Calculated properties

NiAg2Cu5 (Pmmm), Zn substituting for Cu (next to 2 Ag and 10 Cu), 1 in 20; PBEsol; near-Fermi-level density of states (DOS, window half-width ≈ 0.4 eV) 0.434 states/eV per atom
Ti6CSb (R-3), As atom occupying a Sb lattice site, 1 in 4; r²SCAN; unit cell dimension a 7.965 Å; lattice constant c 7.001 Å; average of the 12 shortest interatomic distances from the doping site 2.886 Å; lattice volume change on a per-atom basis -1.268 %
Ru2O5 (C2/m), neutral vacant O site (site 2 of 3), 28-atom cell; r²SCAN; avg. 1NN radial relaxation around the defect (+ outward, − inward) -0.065 Å; maximum displacement of a host atom from its unrelaxed position 0.122 Å
TaNbP2 (Pc), neutral Nb interstitial, 32-atom cell; r²SCAN (remark: doubtful: a label or description may not fit the structure that was computed); maximum displacement of a host atom from its unrelaxed position 2.262 Å
(100)-oriented BiSO surface (I4/mmm), 5.9 Å film; r²SCAN; WF 4.22 eV
SnGe5Te6 (Cm), Al atom occupying a Ge lattice site (site 4 of 5), 1 in 15; HSE06 (remark: doubtful: it includes the strain energy of another functional's geometry); ΔE_sub -0.13 eV
RbCuMnS2 (I-4m2); PET-OMat-S (machine-learned potential); average volume per atom 22.2 Å³/atom
CaYNi2As2 (P-3m1); PET-OMat-S (machine-learned potential); formation energy per atom -0.95 eV per atom
(010)-oriented Sc6GeSe2S3 surface (C2/m), 11.2 Å film; HSE06 (remark: doubtful: it includes the strain energy of another functional's geometry); surface energy σ 0.88 J m⁻²
ZrMoZn4 (F-43m), Nb substituting for Mo, 1 in 4; HSE06; ΔE_sub -0.22 eV
SmCd2, (10-10) film, about 9 Å thick, with Li for the outermost Cd; PBEsol; near-Fermi-level density of states (DOS, window half-width ≈ 0.2 eV) 3.710 states/eV per atom; DOS spin polarization near EF 80.61 %; max. atomic spin moment ms 5.638 Bohr magnetons
In3NSb2 (I-4m2), Sn atom occupying an In lattice site (next to 4 Sb), 1 in 15; r²SCAN; ΔE_sub 0.36 eV
Ti5VGa6 (Immm); PET-OMat-S (machine-learned potential); compression modulus 118 GPa
(110)-oriented Nb5WMn4 surface (P4/mmm), 8.7 Å film; PBEsol; WF 4.59 eV
ordered In0.75Ga0.25P (I-42m); r2SCAN+D3(BJ)-ATM; average volume per atom 24.0 Å³/atom
(100)-oriented Ca4YSe5 surface (I4/mmm), 8.2 Å film; PBEsol; surface energy σ 0.91 J m⁻²
Pd3In (Pm-3m); LDA; near-Fermi-level density of states (DOS, window half-width ≈ 0.4 eV) 0.791 states/eV per atom
KCu2BiCl6 (R-3); HSE06; calculated maximum bandgap in the neighbourhood of the Fermi energy 3.469 eV; calculated HOMO-LUMO energy gap ΔEHL 3.469 eV
La3GeS2 (Immm); HSE06; calculated VBM–CBM gap 0.00 eV
(11-20)-oriented ordered Mg0.2Cd0.8S surface (R3m), 8.2 Å film; LDA; ionization potential (IP) 6.11 eV
Pb3SSeTe (C2/m), (110) surface, 12.4 Å film; HISS (remark: doubtful: it includes the strain energy of another functional's geometry); surface energy σ 0.21 J m⁻²
MgCd5S6 (R3), neutral interstitial F atom, 24-atom cell, from the pure elements; SevenNet-l3i5 (machine-learned potential); formation energy E_f -2.38 eV
D022 MoNi3; MACE-MPA-0 (machine-learned potential); formation energy per atom -0.07 eV per atom
(010)-oriented ordered Ga0.2Al0.8P0.8As0.2 surface (Cm), 5.8 Å film; LAK; E_vac − E_CBM 4.92 eV
Pt8AgPd3Ge4 (Cm); PET-OMAD-S (machine-learned potential); S-wave velocity of the polycrystalline material 1.704 km s⁻¹; Debye temperature from elastic constants 232.1 K
Ag2GeS2Te (Imm2), (100) surface, 4.1 Å film; PBEsol; ionization potential (IP) 5.18 eV
TaW3Mo2 (P4/mmm); r²SCAN; near-Fermi-level density of states (DOS, window half-width ≈ 0.4 eV) 0.425 states/eV per atom
SrZnO2 (R-3m), (11-20) surface, 3.8 Å film; EV93; E_vac − E_CBM 2.04 eV
AuAgSn2 (P2_1/m); r2SCAN+SOC; calculated VBM–CBM gap 0.00 eV
Zn3S2Te (P3m1), I substituting for Te, 1 in 4; r²SCAN; unit cell dimension a 4.017 Å; lattice constant c 9.865 Å; average of the 4 shortest interatomic distances from the doping site 2.810 Å; lattice volume change on a per-atom basis 2.453 %
La2CoAg (P21/m), (010) surface, 11.1 Å film; PBEsol; near-Fermi-level density of states (DOS, window half-width ≈ 0.2 eV) 0.951 states/eV per atom
SrAcO2I (I4mm), Br substituting for I, 1 in 5; SevenNet-0 (machine-learned potential); ΔE_sub -0.44 eV